Simulation summary

formula & space group & case & functional & remark & result \\
\hline
CH$_2$C(CH)OH(ads) → CH$_2$C(CH)O(ads) + H(ads) on the Rh(111) surface & - & - & rev-vdW-DF2 & this method missed its lab check & activation energy from the adsorbed reactant 0.85 eV \\
CrB-type CaSi & Cmcm & - & r2SCAN meta-GGA & not checked against measurements & area fraction of open FS sheets 55 %; S$_e$,closed/S$_{FS}$ (area ratio, closed electron pockets to total Fermi surface) 45 % \\
single Au adatom on a free monolayer of MoS2, with one top S in 16 missing & - & unreacted on the surface & DFT (PBEsol) & the same calculation in r2SCAN+rVV10 missed its lab check & energy gain on adsorption of an isolated atom, E(slab) + E(free atom) − E(adatom/slab) 3.22 eV \\
gas-phase ligand-exchange TS for TiCl$_4$ + Al(C$_2$H$_5$)$_3$ → Ti(C$_2$H$_5$)Cl$_3$ + Al(C$_2$H$_5$)$_2$Cl & - & step 2 of 2 on the singlet surface & ωB97X-D3(BJ) & - & imag. freq. (abs. value) 56 1/cm; q$_{Hirshfeld}$ (first reactant fragment) -0.19 e \\